When an O atom (bonded to 1 Ga and 2 Zn; 3.43 Å from the defect) at an O vacancy (charge 0; the missing O was bonded to 2 In and 1 Zn; nearest metals In at 1.8 Å, Zn at 2.1 Å, In at 2.5 Å, Ga at 3.1 Å and Ga at 3.6 Å) in amorphous InGaZnO₄ with a low mass density of 5.24 g cm⁻³ is calculated with HSE06 on r2SCAN geometries (remark: such values missed their lab check; a learned potential made the glass), the ¹⁷O quadrupole coupling constant (C_Q) is 4.77 MHz.
When an O atom (bonded to 1 In and 2 Zn; 3.98 Å from the defect) at interstitial H (charge -1; as a hydroxyl; nearest metals Ga at 2.5 Å, In at 2.7 Å, Ga at 2.8 Å, In at 3.0 Å and Zn at 3.1 Å) in In-Ga-Zn oxide (amorphous, 1:1:2 metal atomic ratio) is calculated with LAK on r2SCAN geometries (remark: such values missed their lab check; a learned potential made the glass; the structure isn't a minimum in HSE06; metals trap two of the electrons, and in HSE06 such forms are almost never as stable as charge +1; includes a lasting rearrangement of the glass; the sign means little, as η is near 1), the ¹⁷O quadrupole coupling constant (C_Q) is 4.72 MHz.